Simulation summary

trigonal CdZn2S3 [P3m1, No. 156], neutral vacancy on the S sublattice (V_S) (next to 3 Cd and 1 Zn), 24-atom supercell, referenced to the pure elements by PET-OMat-S (machine-learned potential) → formation energy E_f 2.07 eV
Si5C4Ge [I-4], neutral Ge vacancy, 40-atom cell, from the pure elements by DFT (PBE) → formation energy E_f 2.32 eV
monoclinic Sb2As2Se3Te3 [Cm, No. 8], neutral vacancy on the Te sublattice (V_Te) (site 2 of 3), 30-atom supercell, referenced to the pure elements by PET-OMAD-S+D3(BJ) (machine-learned potential) → formation energy E_f 1.27 eV
hexagonal WMoTe4 [P-6m2, No. 187], neutral vacancy on the Te sublattice (V_Te) (next to 3 Mo), 24-atom supercell, referenced to the pure elements by optB88-vdW (remark: doubtful: it includes the strain energy of another functional's geometry) → formation energy E_f 2.49 eV
Cd4S3Se [P3m1], neutral Se-on-S antisite (site 1 of 3), 32-atom cell, from the pure elements by PET-MAD-S 1.6 (machine-learned potential) → formation energy E_f 0.16 eV
θ-aluminium oxide [C2/m, No. 12], neutral vacancy on the Al sublattice (V_Al) (6-fold site), 30-site supercell, μ_O at the O-rich limit by DFT (r2SCAN) (remark: doubtful: it includes the strain energy of another functional's geometry) → formation energy E_f 5.20 eV
Sr2PbO4-type dicadmium stannate, neutral O interstitial (O_i), 28-atom supercell, referenced to the pure elements by SevenNet-0+D3(BJ) (machine-learned potential) → formation energy E_f 1.60 eV
YCdInO4 [R3m], neutral In vacancy, 28-atom cell, from the pure elements by DFT (LDA) → formation energy E_f 8.45 eV
monoclinic Pt8GeSi3 [P2/m, No. 10], neutral vacancy on the Si sublattice (V_Si) (site 1 of 2), 24-atom supercell, referenced to the pure elements by DFT (r2SCAN) (remark: doubtful: it includes the strain energy of another functional's geometry) → formation energy E_f 2.61 eV
rhombohedral Zn2SnGeO6 [R3, No. 146], neutral Sn antisite on the Zn site (Sn_Zn) (site 2 of 2), 40-atom supercell, referenced to the pure elements by PET-OMat-S (machine-learned potential) → formation energy E_f 2.02 eV
hexagonal ZrTiInC [P-6m2, No. 187], neutral Ti interstitial (Ti_i), 32-atom supercell, referenced to the pure elements by PET-MAD-S 1.6 (machine-learned potential) → formation energy E_f 3.76 eV
orthorhombic GeSi3 [Amm2, No. 38], neutral Si interstitial (Si_i), (11-20) biaxial strain ε = +0.75%, 32-atom cell, Ge-rich limit by DFT (PBE) (remark: doubtful: it includes the strain energy of another functional's geometry) → formation energy E_f 2.91 eV
Ge3Si5 [Amm2], neutral Si vacancy (next to 4 Si), under +4.5% of biaxial strain in the (001) plane, 32-atom cell, Ge-rich by MS2 (remark: doubtful: it includes the strain energy of another functional's geometry) → formation energy E_f 4.37 eV
NiPO3 [C2/m], neutral H interstitial, 30-atom cell, from the pure elements by DFT (LDA) (remark: not the ground state; doubtful: it includes the strain energy of another functional's geometry) → formation energy E_f -1.65 eV
Sb4Se3Te3 [P1], neutral Sb vacancy (site 3 of 4), 30-atom cell, from the pure elements by optB88-vdW (remark: doubtful: it includes the strain energy of another functional's geometry) → formation energy E_f 1.07 eV
monoclinic FeAl2B6 [C2/m, No. 12], neutral B antisite on the Al site (B_Al), 27-atom supercell, referenced to the pure elements by optB88-vdW (remark: doubtful: it includes the strain energy of another functional's geometry) → formation energy E_f 2.07 eV
monoclinic MgCd2Zn3O6 [Cm, No. 8], neutral Cd antisite on the Zn site (Cd_Zn) (site 1 of 3), 36-atom supercell, referenced to the pure elements by PBE+D3 (remark: doubtful: it includes the strain energy of another functional's geometry) → formation energy E_f 1.30 eV
cubic TiTaRu2 [Fm-3m, No. 225], neutral interstitial H atom (H_i), 32-atom supercell, referenced to the pure elements by DFT (r2SCAN) (remark: doubtful: it includes the strain energy of another functional's geometry) → formation energy E_f 0.27 eV
cubic Co3NiFe8 [Pm-3m, No. 221], neutral Ni antisite on the Co site (Ni_Co), 24-atom supercell, referenced to the pure elements by DFT (PBEsol) → formation energy E_f 0.01 eV
Be24HfMn [C2/m], neutral Be vacancy (site 3 of 10), 26-atom cell, from the pure elements by DFT (PBE) → formation energy E_f 1.28 eV
trigonal B2NP [P3m1, No. 156], neutral P antisite on the B site (P_B) (4-fold site), 36-atom supercell, referenced to the pure elements by DFT (PBE) → formation energy E_f 5.40 eV
LaZnSbO [P4/nmm], neutral Zn vacancy, 32-atom cell, from the pure elements by DFT (PBE) (remark: doubtful) → formation energy E_f 0.33 eV
GeSiO4 [Pmmm], neutral O vacancy (next to 1 Ge and 2 Si), 36-atom cell, from the pure elements by PBE+D3 (remark: doubtful: it includes the strain energy of another functional's geometry) → formation energy E_f 4.37 eV
trigonal GeSi2C2Sn [P3m1, No. 156], neutral vacancy on the Sn sublattice (V_Sn), 24-atom supercell, referenced to the pure elements by DFT (r2SCAN) (remark: doubtful: it includes the strain energy of another functional's geometry) → formation energy E_f 3.65 eV
Y2O2Te [I4/mmm], neutral O vacancy, 25-atom cell, from the pure elements by DFT (PBEsol) → formation energy E_f 6.44 eV
GeSi7 [R3m], neutral Si vacancy (site 3 of 7), 32-atom cell, Si-rich by rev-vdW-DF2 (remark: doubtful: it includes the strain energy of another functional's geometry) → formation energy E_f 2.15 eV
Li2Si [R-3m], neutral Li vacancy (13-fold site), 24-atom cell, Si-rich by DFT (PBE) (remark: doubtful: it includes the strain energy of another functional's geometry) → formation energy E_f 0.85 eV
hexagonal Ti5Si3C [P6_3/mcm, No. 193], neutral Si antisite on the C site (Si_C), 36-atom supercell, referenced to the pure elements by DFT (PBE) (remark: doubtful: it includes the strain energy of another functional's geometry) → formation energy E_f 1.84 eV
zinc-blende aluminium antimonide, neutral Al antisite on the Sb site (Al_Sb), 32-site supercell, μ_Al at the Al-rich limit by DFT (PBE) (remark: doubtful: it includes the strain energy of another functional's geometry) → formation energy E_f 1.84 eV
vacancy-ordered double perovskite cesium hexachlorostannate(IV) [Fm-3m, No. 225], neutral interstitial H atom (H_i), 36-atom supercell, referenced to the pure elements by SevenNet-0+D3(BJ) (machine-learned potential) → formation energy E_f 0.19 eV
2H-SnS2 [P-3m1], neutral S-on-Sn antisite, under +1% of biaxial strain in the (0001) plane, 27-atom cell, Sn-rich by PBE+D3(BJ) → formation energy E_f 3.65 eV
L12 Mg3In [Pm-3m], neutral In vacancy, 32-atom cell, In-rich by DFT (PBEsol) → formation energy E_f 1.49 eV